{"formula": "bare Co(0001) versus amorphous SiO2 with 4.1 OH per nm²", "case": "initial uptake of MoOF4 with no inhibitor, precursor at 10 Pa", "xc": "transition-state theory on optB88-vdW//r2SCAN+rVV10 (no better than guessing on published processes)", "remark": "r2SCAN+rVV10 missed its lab check on sticking probabilities; first steps on ideal surfaces, not a film's selectivity; one patch of a glass that a learned potential made; the limits are for a further step that takes 1 s or no time; the slab has a lower form; this approach missed its lab check on selectivity; uptake on Co(0001) may be too high", "lower limit of log10 of the uptake rate on Co(0001) over that on SiO2 (250 °C)": -2.2, "lower limit of log10 of the uptake rate on Co(0001) over that on SiO2 (400 °C)": -4.8, "lower limit of log10 of the uptake rate on Co(0001) over that on SiO2 (550 °C)": -6.2, "upper limit of log10 of the uptake rate on Co(0001) over that on SiO2 (250 °C)": 0.1, "upper limit of log10 of the uptake rate on Co(0001) over that on SiO2 (400 °C)": 0.8, "upper limit of log10 of the uptake rate on Co(0001) over that on SiO2 (550 °C)": 1.5}
{"formula": "polar orthorhombic (Pca21) Hf0.5Zr0.5O2 with Tm on 18.8% of the cation sites and compensating vacancies on 4.69% of the O sites", "case": "stress-free, one quasi-random Hf13Zr13Tm6O61 cell", "xc": "HSE06", "remark": "not checked against measurements; the polar phase is strongly distorted", "Hill bulk modulus [GPa]": 206, "Hill shear modulus [GPa]": 89}
{"formula": "ZrHF2 → ZrHF + F (gas phase)", "xc": "B2GP-PLYP-D3(BJ)//ωB97X-D3(BJ)", "remark": "not checked against measurements", "bond dissociation energy at 0 K [eV]": 6.97}
{"formula": "GaN (wurtzite), Sc content 33.3% of cation sites", "case": "(0001) film, -1% epitaxial strain, one Ga32Sc16N48 SQS supercell", "xc": "r2SCAN+rVV10", "remark": "not checked against measurements", "electromechanical coupling kt² [%]": 6.5}
{"formula": "SiO2 (amorphous, ordinary density, from bond switching)", "case": "one H2 molecule, at the limiting aperture of a single model cell, centered 2.37 Å from the closest atom of the undeformed glass, with a nearest contact of 2.23 Å from diffusant H to network O", "xc": "rev-vdW-DF2 on r2SCAN+rVV10 geometries", "remark": "the same calculation in r2SCAN+rVV10 missed its lab check on average over such films; the glass is a bond-switching model; what the saddle joins is unconfirmed", "barrier to permeation (highest point of the easiest path through the glass, relative to the free gas) [eV]": 0.19, "barrier to diffusion (highest point of the easiest path through the glass, relative to the lowest site) [eV]": 0.30}
{"formula": "amorphous 3:1:1 indium-gallium-zinc oxide", "case": "O atom (bonded to 4 In; 3.61 Å from the defect) at an O vacancy holding two H (charge +2; as one H on metal and a hydroxyl; the missing O was bonded to 2 In and 2 Zn; nearest metals In at 2.0 Å, Zn at 2.2 Å, In at 2.4 Å, Zn at 2.7 Å and Zn at 3.1 Å)", "xc": "HSE06 on r2SCAN geometries", "remark": "such values missed their lab check; a learned potential made the glass", "quadrupole coupling C_Q of ¹⁷O [MHz]": 2.36}
{"formula": "SiI3OC(CH3)(CHC(CH3)(O))(ads) → SiI2OC(CH3)(CHC(CH3)(O))(ads) + I(ads) on CoSi2(111) (Si-terminated)", "xc": "optB88-vdW//rev-vdW-DF2", "remark": "not checked against measurements; a lower, chelated state may have been missed", "reaction energy (each species adsorbed separately) [eV]": -1.41}
{"formula": "the gas-phase dissociative ionization e⁻ + Ga(OMe)2 → Ga(OMe) + OCH3⁺ (rearranged) + 2 e⁻", "xc": "B2GP-PLYP-D3(BJ)//ωB97X-D3(BJ)", "remark": "not checked against measurements", "thermochemical threshold energy at 0 K [eV]": 8.74}